{"compound": "SrAg2S2", "space_group": "I41/amd, no. 141", "system": "+0.75% [100] uniaxial strain", "method": "DFT (r2SCAN)", "mh* (harmonic average over directions) [m0]": 0.515, "E(ε) − E(0) [meV per atom]": 0.189, "σ_uniaxial (tensile > 0) [GPa]": 0.423}
{"compound": "scheelite LuNbO4", "space_group": "I41/a", "system": "+0.8% biaxial strain in the (001) plane", "method": "hybrid DFT (HSE06)", "remark": "doubtful", "mh* (harmonic average over directions) [m0]": 2.066}
{"compound": "C4H8N2O2Se", "space_group": "P-1", "system": "-1.5% uniaxial strain along [010]", "method": "DFT-LDA", "mh* (harmonic average over directions) [m0]": 3.575}
{"compound": "SnWO5", "space_group": "C2", "system": "+3% uniaxial strain along [010], other dimensions held", "method": "MS2", "remark": "doubtful", "mh* (harmonic average over directions) [m0]": 3.260}
{"compound": "Li3CrO3H3", "space_group": "R3, no. 146", "method": "TASK", "remark": "doubtful", "mh* (harmonic average over directions) [m0]": 3.311}
{"compound": "CoCu3C6N6", "space_group": "P-31m, no. 162", "method": "MS1", "mh* (harmonic average over directions) [m0]": 1.903}
{"compound": "NaNbO3", "space_group": "P4mm", "system": "+3.6% shear strain between [001] and [110]", "method": "DFT (r2SCAN)", "remark": "doubtful", "mh* (harmonic average over directions) [m0]": 1.579}
{"compound": "Rb2NaFeBr6", "space_group": "Fm-3m", "method": "DFT (PBEsol)", "remark": "not the ground state; doubtful", "mh* (harmonic average over directions) [m0]": 1.309, "c11 [GPa]": 36.99, "c12 [GPa]": 11.15}
{"compound": "Sr4PBiO", "space_group": "I4mm", "method": "DFT (r2SCAN)", "remark": "doubtful", "mh* (harmonic average over directions) [m0]": 0.359}
{"compound": "n-butane (C4H10)", "system": "4 GPa", "method": "GLLB-SC", "remark": "doubtful", "mh* (harmonic average over directions) [m0]": 1.812}
{"compound": "Al2TaNbO8", "space_group": "Cm, no. 8", "system": "(100) biaxial strain, ε = -3%", "method": "revTPSS", "remark": "doubtful", "mh* (harmonic average over directions) [m0]": 3.311}
{"compound": "Na4Al4As3P", "space_group": "P1, no. 1", "method": "DFT (r2SCAN)", "mh* (harmonic average over directions) [m0]": 0.630}
{"compound": "MgIn2Te4", "space_group": "Ama2", "method": "revTPSS", "mh* (harmonic average over directions) [m0]": 0.474}
{"compound": "Be2Zn2STe3", "space_group": "Pmm2, no. 25", "system": "1 GPa", "method": "DFT (r2SCAN)", "mh* (harmonic average over directions) [m0]": 0.317, "median photon energy hν for optical transitions [eV]": 5.564}
{"compound": "BaSe (barium monoselenide)", "space_group": "P63/mmc, no. 194", "method": "DFT (r2SCAN)", "mh* (harmonic average over directions) [m0]": 0.535}
{"compound": "CSe2 (carbon diselenide)", "space_group": "Pnma, no. 62", "method": "mBJ", "mh* (harmonic average over directions) [m0]": 1.340}
{"compound": "Mg2GeO4 (magnesium orthogermanate)", "space_group": "C2/m, no. 12", "method": "DFT-LDA", "mh* (harmonic average over directions) [m0]": 3.158}
{"compound": "C14H8N2Se3", "space_group": "Pca21, no. 29", "method": "DFT-LDA", "mh* (harmonic average over directions) [m0]": 3.663}
{"compound": "BeZn3Se4", "space_group": "P-43m", "method": "DFT (PBEsol)", "mh* (harmonic average over directions) [m0]": 0.301}
{"compound": "SrBa2Te3", "space_group": "P-3m1", "method": "DFT (r2SCAN)", "mh* (harmonic average over directions) [m0]": 0.414}
{"compound": "Cs2SCl2Br4", "space_group": "I4/mmm, no. 139", "method": "DFT (r2SCAN)", "remark": "doubtful", "mh* (harmonic average over directions) [m0]": 1.115}
{"compound": "Zn2SnSiO6", "space_group": "R3, no. 146", "method": "DFT (r2SCAN)", "mh* (harmonic average over directions) [m0]": 2.431, "GH [GPa]": 110.6, "E_VRH [GPa]": 286.1, "c11 [GPa]": 424.3, "c12 [GPa]": 178.5}
{"compound": "Mg5OSe4", "space_group": "Immm, no. 71", "method": "DFT (PBEsol)", "mh* (harmonic average over directions) [m0]": 0.463}
{"compound": "powellite (calcium molybdenum oxide)", "system": "(100) biaxial strain, ε = -0.8%", "method": "DFT (r2SCAN)", "remark": "doubtful", "mh* (harmonic average over directions) [m0]": 2.127}
{"compound": "C3H3IN2O3", "space_group": "P21/m, no. 11", "method": "rVV10", "remark": "doubtful", "mh* (harmonic average over directions) [m0]": 1.989}
{"compound": "NbVO5", "space_group": "Cc", "system": "+3% uniaxial strain along [010]", "method": "DFT (r2SCAN)", "mh* (harmonic average over directions) [m0]": 2.242, "E(ε) − E(0) [meV per atom]": 4.566, "σ_uniaxial (tensile > 0) [GPa]": 4.649}
{"compound": "SiHBr3", "space_group": "P63, no. 173", "method": "GLLB-SC", "mh* (harmonic average over directions) [m0]": 2.714}
{"compound": "MoPF6", "space_group": "R-3, no. 148", "method": "mBJ", "remark": "doubtful", "mh* (harmonic average over directions) [m0]": 3.550}
{"compound": "Ca2ScTaO6", "space_group": "P4/mmm, no. 123", "method": "DFT (PBEsol)", "remark": "doubtful", "mh* (harmonic average over directions) [m0]": 0.714}
{"compound": "scheelite SrWO4", "space_group": "I41/a", "method": "vdW-DF", "mh* (harmonic average over directions) [m0]": 3.048}
{"compound": "HfW2S8", "space_group": "P-3m1, no. 164", "method": "r2SCAN+D3(BJ)", "remark": "doubtful", "mh* (harmonic average over directions) [m0]": 0.775}
{"compound": "Fr2AsOF5", "space_group": "I4mm, no. 107", "method": "hybrid DFT (HSE06)", "remark": "doubtful", "mh* (harmonic average over directions) [m0]": 2.858}